1. MgCo2P2 (space group I4/mmm, no. 139): HSE06 hybrid DFT B0 181 GPa
2. Mn2FeB2 (space group Cmmm, no. 65): DFT (PBEsol) B0 248 GPa
3. Pd6InSb (space group P-6m2, no. 187): PET-OMat-S (machine-learned potential) B0 145 GPa
4. Cs2AuBr (space group P4/mmm): SevenNet-l3i5 (machine-learned potential) B0 13 GPa
5. Cu2MgSiTe4 (space group I-42m): DFT (PBEsol) B0 54 GPa
6. Li2BaAsP (space group I4mm, no. 107): PET-OMat-S (machine-learned potential) B0 45 GPa
7. Zr2AuZn (space group P4/mmm, no. 123): HSE06 hybrid DFT B0 117 GPa
8. CoPtNiAl3 (space group P4mm): DFT (PBEsol) B0 190 GPa
9. K3AgAu2Cl6 (space group C2/m, no. 12): DFT (PBEsol) B0 10 GPa
10. ZnSc2O4 spinel: DFT (PBEsol) B0 162 GPa
11. Ba2SrS3 (space group P-3m1, no. 164): DFT (PBEsol) B0 48 GPa
12. InGa2AuAs4 (space group Pmm2, no. 25): MACE-MPA-0 (machine-learned potential) B0 56 GPa